Computed values

Q: What does PBEsol on HSE06 geometries give for Zn on Si's site next to interstitial Fe in diamond cubic Si [Fd-3m] (charge 0, spin 2, about Cs symmetry, nucleus: Si with 3 Si at 2.34 to 2.35 Å, 1 Zn at 2.43 Å and 1 Fe at 2.74 Å, 2.74 Å from the atom with the most spin)?
A: The spin density integrated over the atom's Voronoi cell is 0.074 electrons.

Task: estimate the r2SCAN on HSE06 geometries result for a zinc dopant on a silicon site in 4H-SiC (4H polytype, charge -1, spin 1/2, on the hexagonal site of Si, about Cs symmetry, nucleus: C with 3 Si at 1.85 to 1.86 Å and 1 Zn at 2.17 Å, with the most spin).
Answer: spin density integrated over the atom's Voronoi cell 0.445 electrons

Q: What does HSE give for an yttrium dopant on a silicon site in α-quartz SiO$_2$ (charge +1, spin 1, about C1 symmetry, nucleus: Si with 4 O at 1.59 to 1.67 Å, 3.94 Å from the atom with the most spin) (remark: a lower, rearranged state exists)?
A: The spin density integrated over the atom's Voronoi cell is -0.008 electrons, the site-projected net spin of s character (PAW sphere) is -0.004 electrons, the p-orbital spin population in the atom's PAW sphere is -0.010 electrons and the integrated d spin density inside the atomic PAW sphere is 0.002 electrons.

Task: estimate the r2SCAN on HSE06 geometries result for a manganese dopant on a hafnium site in baddeleyite-type HfO$_2$ (charge -1, spin 2, about C1 symmetry, nucleus: Hf with 7 O at 2.04 to 2.27 Å, 3.3 Å from the atom with the most spin).
Answer: spin density integrated over the atom's Voronoi cell 0.006 electrons